First-principles data

| Formula | Case | Theory | Remark | Isotropic hyperfine coupling to arsenic-75 [MHz] | Axial component T of the As-75 hyperfine tensor (A∥ = a_iso + 2T) [MHz] |
|---|---|---|---|---|---|
| zinc-blende AsGa | H in an interstitial position complexed with S replacing As, charge +1, spin 1/2, about C3v symmetry, nucleus: As with 4 Ga at 2.42 to 2.45 Å, 4.57 Å from the atom with the most spin, mean of 3 alike | HSE06 | this charge is never the stable one; the isotropic part lacks core polarization; in a test radical the isotropic part was over 25% off the all-electron value | 23.1 | 14.0 |